Simulation summary

| Compound | System | Method | Remark | Result |
|---|---|---|---|---|
| the gas-phase reaction Pt(dmp)2 → Pt(dmp) + dmp | dmp: 3-dimethylaminopropyl | a collision-limit estimate on PBE0-D3(BJ) | not checked against measurements | log10(k∞,max/s⁻¹) at 200 °C -21.8; log10(k∞,max/s⁻¹) at 300 °C -14.0; log10(k∞,max/s⁻¹) at 400 °C -8.5 |
| gaseous SnClI3 | name: chlorotriiodotin | PBE0-D3(BJ)//ωB97X-D3(BJ) | not checked against measurements; probably a little low, as the bonds to iodine come out too short | electron affinity (vertical) 1.79 eV; vertical photodetachment energy of the anion 3.17 eV |
| CCHCO* → CHC* + CO* on Ni(111) | - | rev-vdW-DF2 | - | stretched C–C distance of the dissociating bond in the transition state 1.74 Å; ν‡ (magnitude of the imaginary frequency, fixed slab) 386 cm^-1; net charge on the adsorbate at the saddle point (Bader partitioning) -0.84 e; ΔE_ZPE‡ for the forward reaction -0.07 eV |
| SiHCl3 adsorbed on bare bixbyite Y2O3(111) | coverage 0.52 per nm², reacted: split into SiHCl2 (on O) and Cl (on Y), 1 Si-Cl bond opened | ωB97M-V//r²SCAN+rVV10 | not checked against measurements; other products may be lower | adsorption energy with surface reaction, referenced to the gas-phase molecule (exothermic negative) -4.21 eV |